DFT results

## ZrB$_2$ (space group P6/mmm), bound O–vacancy pair, with the vacancy on the B site,, O next to 1 B
RPBE on rescaled r2SCAN geometries results
remark: not checked against measurements
binding energy E$_b$ between the vacancy and the O interstitial (zero-point vibrations omitted, positive if binding is favourable): 3.04 eV
E$_b$(O–vacancy) for interstitial O (positive = bound, incl. r²SCAN ZPE): 3.07 eV

## V$_2$N (space group P$\bar{3}$1m), bound O–vacancy pair, with the vacancy on the V site,, O next to 5 V and 2 N
PBEsol on rescaled r2SCAN geometries results
remark: not checked against measurements
binding energy E$_b$ between the vacancy and the O interstitial (zero-point vibrations omitted, positive if binding is favourable): 1.03 eV
E$_b$(O–vacancy) for interstitial O (positive = bound, incl. r²SCAN ZPE): 1.02 eV

## Ti$_2$CN (space group I4$_1$/amd), bound O–vacancy pair, with the vacancy on the Ti site,, O next to 5 Ti, host C displaced off the lattice sites
r2SCAN+rVV10 on rescaled r2SCAN geometries results
remark: not checked against measurements; the lowest interstitial has a host atom off its site, which may take a high barrier to reach; in the undisturbed crystal it would dissolve less, bind to vacancies much more strongly and perhaps move faster
binding energy E$_b$ between the vacancy and the O interstitial (zero-point vibrations omitted, positive if binding is favourable): 4.21 eV
E$_b$(O–vacancy) for interstitial O (positive = bound, incl. r²SCAN ZPE): 4.21 eV

## MoN (space group Pnma), bound O–vacancy pair, with the vacancy on the N site,, O next to 6 Mo and 3 N
RPBE on rescaled r2SCAN geometries results
remark: not checked against measurements; the lowest interstitial has a host atom off its site, which may take a high barrier to reach; in the undisturbed crystal it would dissolve less, bind to vacancies much more strongly and perhaps move faster
binding energy E$_b$ between the vacancy and the O interstitial (zero-point vibrations omitted, positive if binding is favourable): 3.77 eV
E$_b$(O–vacancy) for interstitial O (positive = bound, incl. r²SCAN ZPE): 3.77 eV

## NiSi$_2$ (space group Fm$\bar{3}$m), bound O–vacancy pair, with the vacancy on the Ni site,, O next to 2 Si
RPBE on rescaled r2SCAN geometries results
remark: not checked against measurements
binding energy E$_b$ between the vacancy and the O interstitial (zero-point vibrations omitted, positive if binding is favourable): 0.98 eV
E$_b$(O–vacancy) for interstitial O (positive = bound, incl. r²SCAN ZPE): 0.99 eV